one H2O inserted into the amorphous In2O3 network as either an intact molecule or a pair of hydroxyls, at a site beside a void where it rests at charge 0 as two hydroxyls, with O bonded to In at 2.19 Å, In at 2.20 Å, In at 2.62 Å, and O bonded to In at 2.21 Å, In at 2.23 Å, Fermi level at the conduction band minimum, against water vapour by DD-PBE0 (remark: a learned potential made the glass; not checked against measurements, and a related check on crystals missed; without dispersion; one site in one model) => energy required to form the defect in charge state 0 -0.92 eV
PH adsorbed on Ni/Si-terminated NiSi(111) by RPBE//rev-vdW-DF2 (remark: the same calculation in rev-vdW-DF2 missed its lab check) => formation energy (reference species: PH3(g), H2(g)) -0.57 eV
SiH2N(C(CH3)(NCH3))(CH3) adsorbed on Ru/Si-terminated CsCl-type RuSi(110) by r2SCAN+rVV10//rev-vdW-DF2 (remark: the same calculation in rev-vdW-DF2 missed its lab check) => formation energy with CH4(g), NH3(g), SiH4(g) and H2(g) as reference species 2.47 eV
H_ad on Ir(111) by optB88-vdW//rev-vdW-DF2 (remark: the same calculation in rev-vdW-DF2 missed its lab check) => ΔEf (vs. H2(g)) -0.47 eV
Al(CH3)2Cl2 adsorbed on Al-terminated RuAl(100) by rev-vdW-DF2 (remark: this method missed its lab check) => formation energy relative to Al(s), CH4(g), HCl(g) and H2(g) -3.44 eV
N_O defect in a-In-Zn-O (In/Zn = 1/1), at an O site originally bonded to Zn at 1.96 Å, In at 2.09 Å, In at 2.14 Å, Zn at 2.22 Å, Fermi level at the conduction band minimum, against ½N2 and ½O2 by DD-PBE0 (remark: a learned potential made the glass; not checked against measurements, and a related check on crystals missed; a single hole may be bound too weakly; one site in one model) => energy required to form the defect in charge state 0 4.58 eV
cyclo[CCH2CHCHCHCHCHCH] adsorbed on θ-phase CuAl2(001) with Al termination by RPBE//rev-vdW-DF2 (remark: the same calculation in rev-vdW-DF2 missed its lab check) => formation energy (reference species: CH4(g), H2(g)) 10.84 eV
MoH((CH3)3CN)2Cl adsorbed on Mo(110) by RPBE//rev-vdW-DF2 (remark: the same calculation in rev-vdW-DF2 missed its lab check; a ligand is bound by another atom than usual) => formation energy referenced to solid Mo and gas-phase CH4, NH3, HCl and H2 5.36 eV
N on O's site in amorphous Ga-Zn oxide (Ga:Zn = 1:1), at an O site originally bonded to Ga at 1.84 Å, Ga at 1.89 Å, Zn at 1.91 Å, Fermi level at the conduction band minimum, against ½N2 and ½O2 by HSE06 (relaxed in HSE06) (remark: a learned potential made the glass; not checked against measurements, and a related check on crystals missed; one site in one model) => energy required to form the defect in charge state +1 5.82 eV, energy required to form the defect in charge state 0 4.28 eV, energy required to form the defect in charge state -1 3.13 eV
O interstitial in amorphous Ga-Zn-O (Ga:Zn = 5:1), at a site where it rests at charge 0 as a peroxide ion, with O bonded to Ga at 1.89 Å, and O bonded to Ga at 1.93 Å, Ga at 1.96 Å, Fermi level at the conduction band minimum, against ½O2 by DFT (r2SCAN) (remark: a learned potential made the glass; not checked against measurements, and a related check on crystals missed; a single hole may be bound too weakly; one site in one model) => energy required to form the defect in charge state -1 0.02 eV
peroxide O-O bond arising from self-trapping of holes (net charge +2) in low-density InGaZnO4 glass (ρ = 5.53 g·cm⁻³), on atoms within a few Å of an O site at the top of the valence band, originally bonded to Ga at 1.82 Å, Zn at 2.03 Å, In at 2.05 Å, Fermi level at the conduction band minimum, against the perfect film by DD-PBE0 (remark: a learned potential made the glass; not checked against measurements, and a related check on crystals missed; one site in one model) => energy required to form the defect in charge state +2 4.07 eV
CH3N(CH3)CH2CHN(CH3)CH3 adsorbed on Co(0001) by rev-vdW-DF2 (remark: this method missed its lab check) => formation energy w.r.t. CH4(g) + NH3(g) + H2(g) 4.60 eV